First-principles data

monoclinic Ag11V12O36 in #5
functional: r2SCAN+U
remark: the magnetic order is undecided
largest atomic moment: 0.17 μB
lead of parallel spins over the best other order: 0.0 meV per magnetic atom

monoclinic Li2Ni23O24 in #10
functional: r2SCAN+U
largest atomic moment: 1.67 μB
magnetisation: 0.05 T
lead of parallel spins over the best other order: -103 meV per magnetic atom

tetragonal La24AcAs23 in #139
functional: r2SCAN+rVV10
remark: the magnetic order is undecided
largest atomic moment: 0.14 μB
magnetisation: 0.03 T
size of the spin polarisation at Fermi level: 18 %

tetragonal CuNiW4O11Te2 in #119
functional: DFT (r2SCAN)
remark: the magnetic order is undecided
largest atomic moment: 0.19 μB
magnetisation: 0.01 T
size of the spin polarisation at Fermi level: 3 %
lead of parallel spins over the best other order: 1 meV per magnetic atom

monoclinic Rb3W2O8 in #12
functional: hybrid DFT (HSE06)
remark: the magnetic order is undecided
largest atomic moment: 0.45 μB
magnetisation: 0.05 T

rhombohedral Ba8As3Te3 in #146
functional: DFT (r2SCAN)
remark: the magnetic order is undecided
largest atomic moment: 0.04 μB
magnetisation: 0.01 T
size of the spin polarisation at Fermi level: 35 %

ScInB in P-3m1
functional: DFT (r2SCAN)
largest atomic moment: 0.14 μB
magnetisation: 0.09 T
size of the spin polarisation at Fermi level: 6 %
lead of parallel spins over the best other order: 5 meV per magnetic atom

tetragonal Fe2SiB2 in #127
functional: DFT (r2SCAN)
largest atomic moment: 1.59 μB
magnetisation: 0.88 T
size of the spin polarisation at Fermi level: 32 %
lead of parallel spins over the best other order: 36 meV per magnetic atom

Mn2Pt5Ga in Pbam
functional: DFT (r2SCAN)
largest atomic moment: 4.09 μB
magnetisation: 0.00 T
size of the spin polarisation at Fermi level: 0.00 %
lead of parallel spins over the best other order: -5 meV per magnetic atom

rhombohedral Cu3Sc4O8 in #166
functional: DFT (r2SCAN)
remark: the magnetic order is undecided
largest atomic moment: 0.27 μB
magnetisation: 0.06 T
size of the spin polarisation at Fermi level: 100 %
lead of parallel spins over the best other order: 0.0 meV per magnetic atom

monoclinic GdDy3Ni4 in #6
functional: DFT (r2SCAN)
remark: 4f moments left out; the magnetic order is undecided
largest atomic moment: 7.11 μB
magnetisation: 0.55 T
size of the spin polarisation at Fermi level: 8 %
lead of parallel spins over the best other order: 1 meV per magnetic atom

trigonal Pt3Au in #164
functional: DFT (r2SCAN)
remark: the magnetic order is undecided
largest atomic moment: 0.35 μB
magnetisation: 0.16 T
size of the spin polarisation at Fermi level: 17 %
lead of parallel spins over the best other order: 0.0 meV per magnetic atom

rhombohedral Ba4CoTa2NbO12 in #166
functional: DFT (r2SCAN)
remark: the magnetic order is undecided
largest atomic moment: 2.50 μB
magnetisation: 0.12 T
size of the spin polarisation at Fermi level: 35 %
lead of parallel spins over the best other order: 1 meV per magnetic atom

tetragonal Ba2Gd2W6Si6C3I in #123
functional: DFT (r2SCAN)
remark: the magnetic order is undecided
largest atomic moment: 6.96 μB
magnetisation: 0.41 T
size of the spin polarisation at Fermi level: 0.00 %
lead of parallel spins over the best other order: 0.0 meV per magnetic atom

tetragonal AlTa2O6 in #136
functional: DFT (r2SCAN)
largest atomic moment: 0.18 μB
magnetisation: 0.00 T
lead of parallel spins over the best other order: -11 meV per magnetic atom

orthorhombic Fe2SiN3 in #36
functional: DFT (r2SCAN)
largest atomic moment: 3.25 μB
magnetisation: 0.00 T
size of the spin polarisation at Fermi level: 0.00 %
lead of parallel spins over the best other order: -270 meV per magnetic atom